DFT-r2SCAN run on rhombohedral BaO₃Ti, Si(Ti) defect (remark: this charge state isn't settled) finished: distance from the Si atom to its nearest neighbour, O (charge +2) = 1.65 Å, displacement of the Si atom from the lattice site (charge +2) = 0.41 Å, distance from the Si atom to its nearest neighbour, O (charge +1) = 1.74 Å, displacement of the Si atom from the lattice site (charge +1) = 0.25 Å
DD-RSH-CAM run on Al₂MgO₄ spinel (space group Fd3̄m), Ce(Al) defect finished: distance from the Ce atom to its nearest neighbour, O (charge -2) = 2.33 Å, displacement of the Ce atom from the lattice site (charge -2) = 0.19 Å